compound  space group  case  theory  result  expt.
tetragonal Nb₅Ge₃  -  -  r2SCAN+rVV10  bulk modulus 198 GPa  -
Co₂Ge  Pnma  -  GGA-PBEsol  shear modulus 90 GPa; Young's modulus 236 GPa  -
ScRh16Pt7  Cm  -  r²SCAN  formation energy -0.13 eV per atom  -
UTi₄N₄  I4/m  -  r²SCAN  largest atomic moment 1.50 μB; magnetisation 0.00 T; size of the spin polarisation at Fermi level 0.00 %; lead of parallel spins over the best other order -16 meV per magnetic atom  -
Hf(CN₂)₂  Pbcn  (001) slab  r²SCAN  surface energy 0.53 J/m²  -
InAlN₂  P3m1  -  HSE  calculated least direct gap 2.11 eV; calculated band gap with spin-orbit coupling 2.10 eV  Al0.5In0.5N (alloy, wurtzite, P63mc): optical gap 2.56 eV (film, sputtered on sapphire, degenerate n-type 10^20-10^21 cm-3, Burstein-Moss shifted)
Hf₂Zr₃N₄  C2/m  -  r2SCAN+rVV10  mean surface energy of the equilibrium shape 1.93 J/m²; share of the equilibrium shape on its main form of face 58 %; flatness of the equilibrium shape 1.02; elongation of the equilibrium shape 1.01; sphericity of the equilibrium shape 0.84; formation energy of a 5 nm particle -1.581 eV per atom  -
Cd₃W(H₂PO₃)₈·4H₂O  P1  -  r2SCAN+rVV10  volume 10.0 Å³ per atom  -
Na2CN2  C2/m  -  r2SCAN+rVV10  elongation of the equilibrium shape 1.2; flatness of the equilibrium shape 1.021; share of the equilibrium shape on its main form of face 31 %; mean surface energy of the equilibrium shape 0.48 J/m²; formation energy of a 5 nm particle -0.553 eV per atom; sphericity of the equilibrium shape 0.84  -
GaSbSe3  Cmc21  -  r2SCAN+rVV10  density 5.18 g/cm³; energy above competing phases 31 meV/atom; cohesive energy 3.25 eV/atom  -
LiCrTi2N4  Imma  -  GGA-PBEsol  density 4.97 g/cm³; energy above competing phases 70 meV/atom; states at Fermi level 0.18 per eV per atom  -
Hf₃N  R-3c  -  r2SCAN+rVV10  net magnetic moment 0.00 μB per atom  -
Ni2Pt7  P-31m  -  r²SCAN  shear modulus 87 GPa; Young's modulus 234 GPa  -
In2WO6  P212121  start: r²SCAN  G0W0@r2SCAN  least direct gap by G0W0 from r2SCAN 4.44 eV; excess of the least direct gap over the band gap by G0W0 from r2SCAN 0.00 eV  -
Li2CoSnO4  P2/m  -  HSE  volume 9.9 Å³ per atom  -
Hf₅ZrN₆  C2/m  neutral N monovacancy, N-rich  r²SCAN  formation energy 3.44 eV  -
Th₃TlC  Pm-3m  -  r2SCAN+rVV10  bulk modulus 92 GPa  -
Mg₃Te₂Se  Cc  -  HSE  net magnetic moment 0.00 μB per atom  -
ZnBe₃Se₄  P-43m  -  r²SCAN  density 4.57 g/cm³; energy above competing phases 25 meV/atom; cohesive energy 3.76 eV/atom  -
Rh₃SnB  I4/mcm  -  r²SCAN  formation energy -0.45 eV per atom  -
CuGa₅Se₈  P-42m  -  r2SCANh  calculated least direct gap 1.56 eV; calculated band gap with spin-orbit coupling 1.43 eV; density 5.20 g/cm³; energy above competing phases 3 meV/atom  -
Ti₃C₂P  P6₃/mmc  -  r²SCAN  net magnetic moment 0.00 μB per atom  -
half-Heusler ScRhTe  -  temperature: 300  r²SCAN  lattice thermal conductivity along c at 300 K by the Boltzmann equation in r2SCAN 13.13 W/(m K)  -
BaV₃O₈  P2₁/m  -  r2SCAN+U  calculated band gap once filled with Li 1.14 eV  -